RhSc3O (space group #63), Cl interstitial (Cl_i) | PBEsol | change in the cell's net magnetic moment due to a single chlorine interstitial 0.00 μB
PdNiSi2 (space group #11), Cl interstitial (Cl_i) | r²SCAN | change in the cell's net magnetic moment due to a single chlorine interstitial 0.00 μB
GdCaO2 (space group #166), Cl interstitial (Cl_i) | r²SCAN | change in the cell's net magnetic moment due to a single chlorine interstitial 0.27 μB
Lu2CaO4 (space group #62), Cl interstitial (Cl_i) | r²SCAN | change in the cell's net magnetic moment due to a single chlorine interstitial 1 μB
Zr5O2N (space group #15), Cl interstitial (Cl_i) | r²SCAN | change in the cell's net magnetic moment due to a single chlorine interstitial 0.00 μB
LaBa2O3 (space group #71), Cl interstitial (Cl_i) | r²SCAN | change in the cell's net magnetic moment due to a single chlorine interstitial 0.00 μB
Zr8C4O3 (space group C2/m), interstitial Cl | r²SCAN | change in the cell's net magnetic moment due to a single chlorine interstitial 0.00 μB
ZrY5N6 (space group #12), Cl interstitial (Cl_i) | r²SCAN | change in the cell's net magnetic moment due to a single chlorine interstitial 0.00 μB
HfZrN2 (space group R-3m), interstitial Cl | r²SCAN | change in the cell's net magnetic moment due to a single chlorine interstitial 0.00 μB
Sn3HgSbP (space group #11), Cl interstitial (Cl_i) | r²SCAN+rVV10 | change in the cell's net magnetic moment due to a single chlorine interstitial 0.00 μB
rock-salt indium(III) phosphide (space group #225), Cl interstitial (Cl_i) | r²SCAN | change in the cell's net magnetic moment due to a single chlorine interstitial 0.00 μB